Si8Ge7C (space group Pm, No. 6); r2SCAN (remark: doubtful: it includes the strain energy of another functional's geometry); formation energy: 0.15 eV per atom
W4S3O5 (space group Cm, No. 8); r²SCAN+rVV10; formation energy: -1.62 eV per atom
InAl4P3As2 (space group Imm2); PBEsol; formation energy: -0.44 eV per atom
Al4GaSb5 (space group R3m, No. 160); MACE-MPA-0 (machine-learned potential); formation energy: -0.17 eV per atom
SiGeO4 (space group P2_1/c, No. 14); r2SCAN (remark: doubtful: it includes the strain energy of another functional's geometry); formation energy: -2.07 eV per atom
FePtNi2 (space group Cmmm); PET-OMat-S (machine-learned potential); formation energy: -0.10 eV per atom
yttrium nickel borocarbide (YNi2B2C) (space group I4/mmm, No. 139); PBEsol; formation energy: -0.56 eV per atom
Al3Li5Ca4 (space group P2/m, No. 10); PBEsol; formation energy: -0.14 eV per atom
TaTlS3 (space group Pnma, No. 62); PET-OMat-S (machine-learned potential); formation energy: -0.81 eV per atom
LiSc2NbO6 (space group Pm); PBEsol; formation energy: -3.04 eV per atom
Zn2STe (space group R3m, No. 160); revPBE (remark: doubtful: it includes the strain energy of another functional's geometry); formation energy: -0.54 eV per atom
ReIrLi2O6 (space group R-3, No. 148); r2SCAN (remark: doubtful: it includes the strain energy of another functional's geometry); formation energy: -1.64 eV per atom
lithium hydride (LiH) (space group Fm-3m, No. 225); rSCAN (remark: doubtful: it includes the strain energy of another functional's geometry); formation energy: -0.47 eV per atom [experiment: formation enthalpy = -90 kJ/mol (cubic)]
Pb2SSe (space group R-3m); rev-vdW-DF2; formation energy: -0.64 eV per atom
TiPbSr2O6 (space group I4/m, No. 87); MACE-MPA-0 (machine-learned potential); formation energy: -2.55 eV per atom
γ-brass Cd8Au5; PBE; formation energy: -0.14 eV per atom